Computed values

PbF$_2$ (P6$_3$mc); DFT-r2SCAN; maximum thickness-extensional electromechanical coupling k_t²: 29.1 %; piezoelectric charge coefficient d$_{33}$ along the direction of its maximum: 57.1 pC/N; maximum longitudinal piezoelectric constant e$_{33}$: 2.09 C/m2; maximum effective transverse piezoelectric coefficient e$_{31}$,f: 1.40 C/m2; highest longitudinal piezoelectric g constant: 177.1 mV m/N; largest ratio of the squared effective piezoelectric coefficient e$_{31}$,f to the absolute permittivity: 5.9 GPa
ScTaS4 (P2/m); DFT-r2SCAN; mean atomic volume: 22.3 Å^3/atom
MgSiF$_6$ (R-3); DFT-r2SCAN; mean atomic volume: 11.2 Å^3/atom
AgNbO3 (Pm-3m); a calculation of effective masses (r2SCAN on HSE06's structure, without spin-orbit coupling); average hole effective mass: 1.84 m0; DOS effective mass of electrons m$_{de}$: 1.78 m0; smallest principal value of the conduction-band effective mass tensor: 0.44 m0; electron effective mass in the heaviest direction: 0.44 m0; energy of the next band above the CBM at the same k-point, relative to the CBM: 2.62 eV; density of states effective mass of holes m$_{dh}$: 3.97 m0